Calculated properties

Formula & Space group & System & Theory & Remark & Result \\
\hline
the gas-phase dissociative ionization e⁻ + SnF4(C2H4) → SnF4⁺ + C2H4 + 2 e⁻ & - & - & B2GP-PLYP-D3(BJ)//ωB97X-D3(BJ) & not checked against measurements & thermodynamic energy threshold E$_{thr}$ at 0 K 14.59 eV \\
amorphous InGaZnO$_4$ & - & O atom (bonded to 2 Ga and 1 Zn; 3.37 Å from the defect) at an O vacancy (charge +2; the missing O was bonded to 2 In and 1 Zn; nearest metals In at 2.0 Å, In at 2.1 Å, Zn at 2.8 Å, Zn at 3.5 Å and Ga at 3.6 Å) & HSE06 on r2SCAN geometries & such values missed their lab check; a learned potential made the glass; includes a lasting rearrangement of the glass & oxygen-17 quadrupolar coupling C_Q 5.80 MHz \\
OH-terminated amorphous Al$_2$O$_3$ (7.2 OH nm⁻²) & - & MoO2Cl2 adsorbed on a full inhibitor layer of hexafluoroacetylacetone (enol) (bound by Hhfac + OH* → C5HO2F6* + H2O; 2.7 per nm²), less one molecule per cell,, 1.11 nm² cell & r2SCAN+rVV10 & not checked against measurements; one patch of a glass that a learned potential made; the slab has a lower form & molecular ΔE$_{ads}$ (negative for binding) -0.81 eV \\
AlN(10-10), with one F on each top Al and one H on each top N, after adsorbing 6.5 HF per nm² & - & reaction HF(g) → HF(surface, split or whole), 0.93 nm² cell & r2SCAN+rVV10 & not checked against measurements; a rebuilt layer, which a real surface needn't reach & mean ΔE$_{rxn}$ from zero up to this coverage -1.30 eV; average reaction energy from 4.3 per nm² to this coverage -1.65 eV \\
bare Ru(0001) & - & reaction [C2H3O2]* + Ru(EtCp)2 → EtCp* + [C2H3O2]Ru(EtCp)* (Ru(EtCp)2 = bis(ethylcyclopentadienyl)ruthenium) at a full inhibitor layer of acetic acid (bound by AcOH → C2H3O2* + ½ H2; 7.6 per nm²), less one molecule per cell,, 1.57 nm² cell, gas at 10 Pa & transition-state theory on rev-vdW-DF2//r2SCAN+rVV10 & not checked against measurements; from a constrained structure, not a true saddle; with estimated vibrations & lg(k/s⁻¹) for the reaction starting from the adsorbed state, 250 °C -31.5 \\
an isolated pair of neutral B and Ta atoms & - & lowest electronic state found, relative to the separate atoms & scalar-relativistic MP2 & not checked against measurements & interaction energy ΔE$_{int}$ at 0.5 Å 566.8 eV; interaction energy ΔE$_{int}$ at 0.6 Å 317.5 eV \\
HCHO on Ni/Si-terminated NiSi(111) & - & - & detailed balance with unit sticking on rev-vdW-DF2 & this method missed its lab check on binding energies & base-10 logarithm of the desorption rate constant in s⁻¹ at 200 °C -5.5; base-10 logarithm of the desorption rate constant in s⁻¹ at 300 °C -1.5; base-10 logarithm of the desorption rate constant in s⁻¹ at 400 °C 1.2 \\
the reaction Al(Me-amd)(C2H5)2* → Al(Me-amd)(C2H5)* + C2H5* on Al/Sc-terminated Al3Sc(111) & - & Me-amd: N,N'-dimethylacetamidinate & optB88-vdW//rev-vdW-DF2 & this method puts whole depositions too far uphill & energy of reaction with all species adsorbed separately -0.20 eV \\
single N-for-O substitution in an amorphous oxide with cation composition In:Ga:Zn = 1:2:1 & - & charge -1, as a nitride ion, with N bonded to Ga at 1.89 Å, Ga at 1.94 Å, Ga at 2.10 Å, In at 2.26 Å & r2SCAN meta-GGA & a learned potential made the glass & highest harmonic frequency from a partial Hessian of the defect atoms only 655 cm^-1; net Bader charge of that nitrogen atom -1.58 e \\
gaseous PH2(OEt) & - & name: ethoxyphosphine & r2SCAN-D4//ωB97X-D3(BJ) & not checked against measurements & vertical ionization energy 9.64 eV; adiabatic ionization energy 8.51 eV \\
the reaction SiHCl3* → SiCl3* + H* on Si-terminated C54-TiSi2(111) & - & - & optB88-vdW//rev-vdW-DF2 & the same calculation in rev-vdW-DF2 missed its lab check; an adsorbed state has a lower form, perhaps behind a barrier; a pose with a barely broken bond is lower; an earlier saddle may be higher; only an estimate, as no saddle converged & transition-state energy relative to the adsorbed reactant 0.05 eV \\
single N-for-O substitution in an amorphous oxide with cation composition In:Ga:Zn = 4:2:3 & - & at an O site originally bonded to Ga at 1.80 Å, Zn at 1.89 Å, In at 2.14 Å & HISS & a learned potential made the glass; not checked against measurements, and a related check on crystals missed; one site in one model & charge-state transition level (1-/1+) under the CBM 1.36 eV; charge-state transition level (1-/1+) referenced to the VBM 1.83 eV \\
(OH + H)/GaAs(110) (one Ga-OH bond per top Ga, one As-H bond per top As) & - & surface O atom (bonded to H and Ga; level with the surface's top heavy atom; one of 6 alike) & r2SCAN+rVV10 & the surface is metastable, as it has a lower form & bond length d(O-H) 0.96 angstrom; bond length d(O-Ga) 1.82 angstrom \\
first TS in the aqueous-phase, H$_2$SO$_4$-promoted hydrolysis of the Si-O bond of SiO$_2$ modeled as the cluster Si(OSiH$_3$)$_2$(OH)-OSiH$_3$ & - & 3 further explicit waters, etchant at 1 mol/L, its parts already together, associative path; at this point: Si-O forms & B3LYP-D4/C-PCM & - & internuclear distance of the scissile Si–O bond to the leaving group 1.709 angstrom; imaginary frequency magnitude 99 cm^-1; interatomic distance r(Si-O) for the developing bond 2.265 angstrom; attack angle relative to the bond to the leaving group 179 deg \\
breakdown of Al(CH$_3$)Cl already adsorbed on Al/Rh-terminated RhAl(110) into AlCl* and CH$_3$* & - & - & harmonic transition-state theory on rev-vdW-DF2 & this method missed its lab check on barriers & log10(k$_1$/s⁻¹), forward step, T = 200 °C 7.3; log10(k$_1$/s⁻¹), forward step, T = 300 °C 8.1; log10(k$_1$/s⁻¹), forward step, T = 400 °C 8.6; log10 of the site-normalized backward rate constant in s⁻¹ at unit coverages, 300 °C 9.0 \\
T-phase (P4mm) PbTiO$_3$ (001) layer between two grounded Pt (001) contacts & - & 17 cation planes thick, ending in PbO, fcc Pt strained to fit the film, abrupt single-domain model, with La in place of all the outermost cations at its top interface, polarized toward the top interface & TASK on r2SCAN+rVV10 geometries & the same calculation in HSE06 missed its lab check; carriers spilled into the film in r2SCAN+rVV10, so barriers and fields reflect a pinned band edge, not the interface & electron Schottky barrier height with polarization pointing away from the interface 1.34 eV; conduction-band offset from the electrode Fermi level (P toward the interface) -0.44 eV; Φ$_p$ (P pointing away from the interface) 1.13 eV; Schottky barrier for holes Φ$_{Bp}$ (P toward the contact) 2.91 eV \\
OH-terminated amorphous SiO$_2$ (4.1 OH nm⁻²) & - & reaction O-H* + MoOF4 → O-MoOF3* + HF at a full inhibitor layer of bis(dimethylamino)dimethylsilane (bound by SiMe2(NMe2)2 + H* → SiC4H12N* + C2H7N; 2.1 per nm²), less one molecule per cell,, 1.45 nm² cell & r2SCAN+rVV10 & not checked against measurements; one patch of a glass that a learned potential made; the reference layer relaxed to a lower form; the slab has a lower form & apparent activation energy relative to the separated reactants -0.10 eV; shift of the transition-state energy by the inhibitor, inhibited less uninhibited surface, each at its best site 0.49 eV; energy of the adsorbed products relative to the separated reactants -0.38 eV; ΔE, separated reactants → separated products 0.22 eV \\
thermal ALD of MoSi2 on Si-terminated tetragonal MoSi2(112) from MoI4, then SiCl4, then H2 & - & doses: 10 Pa for 2 s then 100 Pa for 10 s then 100 Pa for 10 s, with 5 s purges & a mean-field microkinetic model on r2SCAN+rVV10//rev-vdW-DF2 (worse than guessing on published processes) & this model missed its lab check; growth from the precursor alone may be false; no growth of MoSi2, with solid MoI2 favoured; that may be false, as this functional puts deposition too far uphill & net Mo deposition per ALD cycle at 200 °C 0.00 atoms/nm²; net Si deposition per ALD cycle at 200 °C 0.00 atoms/nm² \\
thermal-mode ALD of CoSi, step 1 CoCl$_2$, step 2 SiH$_4$, on the CoSi(100) growth surface with both Co and Si in the terminating layer & - & doses: 10 Pa for 2 s then 100 Pa for 10 s, with 5 s purges & a mean-field microkinetic model on RPBE//rev-vdW-DF2 (worse than guessing on published processes) & this model missed its lab check; growth from the precursor alone may be false; some by-products' volatility is assumed; self-limited growth, off the film's composition; the amount may depend on the film's assumed reach & net Co deposition per ALD cycle at 400 °C 26 atoms/nm²; net Si deposition per ALD cycle at 400 °C 51 atoms/nm² \\
wurtzite cadmium selenide & - & Si interstitial, with the pure elements as reservoirs & r2SCAN+rVV10 with HSE06 band edges & a lower state may be missing; not checked against measurements & defect formation energy at mid-gap 2.12 eV; most stable charge state with the Fermi level at midgap 2 e \\
wurtzite gallium nitride & P6$_3$mc, #186 & gallium–nitrogen divacancy, charge +2, spin 1, about Cs symmetry, nucleus: Ga with 4 N at 1.87 to 1.97 Å, 4.67 Å from the atom with the most spin & r2SCAN on HSE06 geometries & the isotropic part lacks core polarization; in a test radical the isotropic part was over 25% off the all-electron value & isotropic hyperfine parameter a(⁶⁹Ga) -18.2 MHz; Ga-69 dipolar hyperfine constant A$_{dip}$ (A∥ = A$_{iso}$ + 2A_dip) 1.14 MHz \\
gas-phase reaction MoO2Cl2(NCMe) → MoO2Cl2 + MeCN & - & NCMe: acetonitrile & ωB97M-V//PBE0-D3(BJ) & this method missed its lab check & bond dissociation enthalpy (BDE) at 298 K 33.8 kJ mol⁻¹; Δ$_r$G (298 K, 1 bar) -6 kJ mol⁻¹; Δ$_r$G (500 K, 1 bar) -36 kJ mol⁻¹; Δ$_r$G (700 K, 1 bar) -66 kJ mol⁻¹ \\
CH$_2$CCH$_2$ on the (111) surface of molybdenum & - & - & detailed balance with unit sticking on rev-vdW-DF2 & this method missed its lab check on binding energies & base-10 logarithm of the desorption rate constant in s⁻¹ at 200 °C -10.4; base-10 logarithm of the desorption rate constant in s⁻¹ at 300 °C -5.6; base-10 logarithm of the desorption rate constant in s⁻¹ at 400 °C -2.2 \\
amorphous ternary oxide containing indium and zinc in a mole ratio of 1 to 2 & - & In atom (bonded to 5 O; 3.75 Å from the defect) at interstitial H (charge -1; as a hydroxyl; nearest metals Zn at 2.3 Å, Zn at 2.6 Å, Zn at 2.6 Å, Zn at 2.6 Å and Zn at 2.7 Å) & HSE06 on r2SCAN geometries & such values missed their lab check, which had only other elements; a learned potential made the glass; it may ionize in a larger cell; metals trap two of the electrons, and in HSE06 such forms are almost never as stable as charge +1 & ¹¹⁵In C_Q -224 MHz \\